Computed values

compound, case, functional, remark, result
surface reaction SiCl3N(C(CH3)(NCH(CH3)2))(CH(CH3)2)(ads) → SiCl2N(C(CH3)(NCH(CH3)2))(CH(CH3)2)(ads) + Cl(ads) on CoSi(100) with Co/Si termination, -, RPBE//rev-vdW-DF2, "a lower, chelated state may have been missed; the reactant is unbound in this method, so this means little", Ea from the adsorbed reactant 0.76 eV
dissociation of adsorbed C6H6 into adsorbed cyclo[CCHCHCHCHCH] and adsorbed H on Mo(321), -, RPBE//rev-vdW-DF2, -, Ea from the adsorbed reactant 1.07 eV; transition-state energy referenced to the vapour-phase reactant 0.11 eV
the reaction CNH2* → NH2* + C* on Cu(111), -, r2SCAN+rVV10//rev-vdW-DF2, the same calculation in rev-vdW-DF2 missed its lab check, Ea from the adsorbed reactant 2.33 eV
the reaction cyclo[CH2CH2CH2CHCHCH]* → chd* + H* on Si-terminated tetragonal MoSi2(112), "chd: 1,3-cyclohexadiene", RPBE//rev-vdW-DF2, "the barrier may be too low, as DFT didn't follow the whole path", Ea from the adsorbed reactant 0.84 eV
reaction Co(iPr-amd)* → Co(CH3CH(CH2)NC(CH3)NCH(CH3)CH3)* + H* on Al/Co-terminated CoAl(110), "iPr-amd: N,N'-diisopropylacetamidinate", RPBE//rev-vdW-DF2, the program warned about an electronic state, Ea from the adsorbed reactant 0.32 eV
"fragmentation of adsorbed SiBr3N(CH3)2 into N(CH3)2 and SiBr3 adspecies on Si-terminated TiSi2(111), Strukturbericht C54", -, r2SCAN+rVV10//rev-vdW-DF2, "the same calculation in rev-vdW-DF2 missed its lab check; a lower path, on which other bonds change too, may exist; only an estimate, as no saddle converged; further bonds break past the saddle", Ea from the adsorbed reactant 1.09 eV; transition-state energy referenced to the vapour-phase reactant 0.35 eV
H-elimination step cyclo[CCHCHCHCHCH]* → cyclo[CCCHCHCHCH]* + H* on an Ru(0001) slab, -, optB88-vdW//rev-vdW-DF2, the same calculation in rev-vdW-DF2 missed its lab check, Ea from the adsorbed reactant 0.96 eV
reaction Ti(CH3CH(CH3)O)(NH3)* → Ti(CH3CH(CH3)O)* + NH3* on N/Ti-terminated TiN(100), -, RPBE//rev-vdW-DF2, -, Ea from the adsorbed reactant 0.72 eV
I2* ⟶ 2 I* on TaSi2(10-12) with Si termination, -, r2SCAN+rVV10//rev-vdW-DF2, the same calculation in rev-vdW-DF2 missed its lab check; the saddle is mainly another motion than the bond's breaking, Ea from the adsorbed reactant 0.05 eV; transition-state energy referenced to the vapour-phase reactant -0.68 eV
the reaction CF3* → CF2* + F* on Rh(211), -, RPBE//rev-vdW-DF2, -, Ea from the adsorbed reactant 0.24 eV
the reaction AlH2(N(CH3)2)* → AlH(N(CH3)2)* + H* on Al-terminated Al3Ti(110), -, RPBE//rev-vdW-DF2, -, Ea from the adsorbed reactant 0.40 eV; transition-state energy referenced to the vapour-phase reactant -1.01 eV
AlH3* → AlH2* + H* step on the Al-terminated γ-TiAl(110) slab, -, optB88-vdW//rev-vdW-DF2, the same calculation in rev-vdW-DF2 missed its lab check, Ea from the adsorbed reactant 0.02 eV; transition-state energy referenced to the vapour-phase reactant -1.90 eV
decomposition of surface-bound CH3CH2C to CH3CHC* and H* on Ru/Si-terminated CsCl-type RuSi (110), -, rev-vdW-DF2, this method missed its lab check, Ea from the adsorbed reactant 0.37 eV
WOI* dissociation to WO* + I* at the (110) surface of tungsten, -, rev-vdW-DF2, this method missed its lab check; the top lies below the separated reactants or products, Ea from the adsorbed reactant 0.26 eV
the reaction Si(CH3)2(OC(CH3)(CHC(CH3)(O)))* → acac* + Si(CH3)2* on Ir(111), acac: acetylacetonate, RPBE//rev-vdW-DF2, -, Ea from the adsorbed reactant 0.68 eV
reaction Al(iPr-amd)(CH3)2* → Al(CH3)2* + iPr-amd* on Al-terminated θ-CuAl2(001), "iPr-amd: N,N'-diisopropylacetamidinate", RPBE//rev-vdW-DF2, "the reactant is unbound in this method, so this means little; the top lies below the separated reactants or products", Ea from the adsorbed reactant -0.19 eV